DFT results

Sr2LaSbO6 (P21/c); a photodiode's simulation (drift-diffusion, with HSE06's gap and AMSET on r2SCAN's bands); bandwidth (BW) as a photodiode: 5.43 GHz; bandwidth × quantum efficiency: 5.42 GHz; photocurrent density at saturation: 1737.9 A/cm²; quantum efficiency at a wavelength of 193 nm: 100 %
arsenopyrite iron arsenide sulfide, wavelength: 850, thickness: 2000, diameter: 20, bias: 3, gap: HSE06, bands: semilocal; a photodiode's simulation (drift-diffusion, with HSE06's gap and AMSET on r2SCAN's bands) (remark: for evenly absorbed light, since the calculation absorbs none); bandwidth (BW) as a photodiode: 1.23 GHz; photocurrent density at saturation: 550.9 A/cm²
In4Te3 (tetraindium tritelluride) (#58); a photodiode's simulation (drift-diffusion, with HSE06's gap and AMSET on r2SCAN's bands); bandwidth (BW) as a photodiode: 6.63 GHz; bandwidth × quantum efficiency: 6.63 GHz; photocurrent density at saturation: 889.9 A/cm²; quantum efficiency at a wavelength of 670 nm: 100 %
ScIn3S6 (scandium indium sulfide) (#146); a photodiode's simulation (drift-diffusion, with HSE06's gap and AMSET on r2SCAN's bands) (remark: for evenly absorbed light, since the calculation absorbs none); bandwidth (BW) as a photodiode: 6.35 GHz; photocurrent density at saturation: 3377.1 A/cm²
InAl2P3 (indium aluminum phosphide) (#9); a photodiode's simulation (drift-diffusion, with HSE06's gap and AMSET on r2SCAN's bands); bandwidth (BW) as a photodiode: 19.43 GHz; bandwidth × quantum efficiency: 19.43 GHz; photocurrent density at saturation: 1693.7 A/cm²; quantum efficiency at a wavelength of 213 nm: 100 %
wollastonite (monocalcium silicate) (#2); a photodiode's simulation (drift-diffusion, with HSE06's gap and AMSET on r2SCAN's bands) (remark: for evenly absorbed light, since the calculation absorbs none); bandwidth (BW) as a photodiode: 0.43 GHz; photocurrent density at saturation: 134.1 A/cm²
GaSb3Se6 (P21/m); a photodiode's simulation (drift-diffusion, with HSE06's gap and carriers and r2SCAN+rVV10's spectrum); bandwidth (BW) as a photodiode: 2.48 GHz; bandwidth × quantum efficiency: 1.63 GHz; photocurrent density at saturation: 813.8 A/cm²; quantum efficiency at a wavelength of 980 nm: 66 %
Ca3N2 (Ia-3); a photodiode's simulation (drift-diffusion, with HSE06's gap and AMSET on r2SCAN's bands); bandwidth (BW) as a photodiode: 9.07 GHz; bandwidth × quantum efficiency: 9.07 GHz; photocurrent density at saturation: 469.4 A/cm²; quantum efficiency at a wavelength of 355 nm: 100 %
Mg2ZnO3 (magnesium zinc oxide) (#71), wavelength: 193, thickness: 1200, diameter: 40, bias: 3, gap: HSE06, bands: semilocal; a photodiode's simulation (drift-diffusion, with HSE06's gap and AMSET on r2SCAN's bands); bandwidth (BW) as a photodiode: 17.54 GHz; quantum efficiency at a wavelength of 193 nm: 100 %; bandwidth × quantum efficiency: 17.54 GHz; photocurrent density at saturation: 2813.1 A/cm²
In6S7 (hexaindium heptasulfide) (#11); a photodiode's simulation (drift-diffusion, with HSE06's gap and AMSET on r2SCAN's bands); bandwidth (BW) as a photodiode: 3.30 GHz; bandwidth × quantum efficiency: 2.88 GHz; photocurrent density at saturation: 1376.3 A/cm²; quantum efficiency at a wavelength of 580 nm: 87 %
MgZrN2 (magnesium zirconium nitride) (#141); a photodiode's simulation (drift-diffusion, with HSE06's gap and AMSET on r2SCAN's bands); bandwidth (BW) as a photodiode: 10.95 GHz; bandwidth × quantum efficiency: 10.10 GHz; photocurrent density at saturation: 11200.3 A/cm²; quantum efficiency at a wavelength of 430 nm: 92 %
cubic barium zirconium oxide (#221); a photodiode's simulation (drift-diffusion, with HSE06's gap and AMSET on r2SCAN's bands) (remark: for evenly absorbed light, since the calculation absorbs none); bandwidth (BW) as a photodiode: 2.49 GHz; photocurrent density at saturation: 3045.5 A/cm²
K4Bi2O5 (potassium bismuth oxide) (#2); a photodiode's simulation (drift-diffusion, with HSE06's gap and AMSET on r2SCAN's bands); bandwidth (BW) as a photodiode: 0.15 GHz; bandwidth × quantum efficiency: 0.15 GHz; photocurrent density at saturation: 9.7 A/cm²; quantum efficiency at a wavelength of 248 nm: 100 %
BiSbSe3 (#62); a photodiode's simulation (drift-diffusion, with HSE06's gap and AMSET on r2SCAN's bands); bandwidth (BW) as a photodiode: 5.50 GHz; bandwidth × quantum efficiency: 5.50 GHz; photocurrent density at saturation: 3262.3 A/cm²
stannite Cu2ZnGeS4 (I-42m); a photodiode's simulation (drift-diffusion, with HSE06's gap and carriers and r2SCAN's spectrum) (remark: for evenly absorbed light, since the calculation absorbs none); bandwidth (BW) as a photodiode: 7.63 GHz; photocurrent density at saturation: 1183.1 A/cm²
α-YPS (#2); a photodiode's simulation (drift-diffusion, with HSE06's gap and AMSET on r2SCAN's bands) (remark: for evenly absorbed light, since the calculation absorbs none); bandwidth (BW) as a photodiode: 0.08 GHz; photocurrent density at saturation: 28.4 A/cm²